Simulation summary

CoFe (Pm-3m), (110) surface, 7.9 Å film
functional: TM
N(E) within ~0.2 eV of E$_{F}$: 0.573 states/eV per atom
near-E$_{F}$ spin polarization: -49.13 %
largest atomic spin magnetic moment: 2.882 Bohr magnetons

HfMoGe(1 0 0) surface (Pnma), 10.4 Å thin film
functional: HSE12s
N(E) within ~0.2 eV of E$_{F}$: 0.447 states/eV per atom

ordered W$_{0.6}$Mo$_{0.4}$(0 1 0) surface (Fmmm), 8.9 Å thin film
functional: r2SCAN meta-GGA
remark: doubtful
N(E) within ~0.2 eV of E$_{F}$: 0.775 states/eV per atom

FePd$_{3}$(1 0 0) surface (I4/mmm), 3.8 Å thin film
functional: DFT (PBEsol)
N(E) within ~0.2 eV of E$_{F}$: 0.896 states/eV per atom
near-E$_{F}$ spin polarization: -64.47 %
largest atomic spin magnetic moment: 3.344 Bohr magnetons

RhCu$_{4}$Al$_{5}$(1 0 1) surface (P4/m), 10.9 Å thin film
functional: DFT (PBEsol)
N(E) within ~0.2 eV of E$_{F}$: 0.319 states/eV per atom

Rh$_{3}$CuZn$_{2}$(0 1 0) surface (Cmmm), 6.3 Å thin film
functional: r2SCAN meta-GGA
N(E) within ~0.2 eV of E$_{F}$: 1.024 states/eV per atom

Ir2Rh (P4/mmm), (110) surface, 7.6 Å film
functional: HSE06 hybrid DFT
N(E) within ~0.2 eV of E$_{F}$: 1.244 states/eV per atom

Ti$_{3}$Cu$_{4}$Si$_{2}$(10$\bar{1}$0) surface (P$\bar{6}$2m), 20.9 Å thin film
functional: AM05
N(E) within ~0.2 eV of E$_{F}$: 0.542 states/eV per atom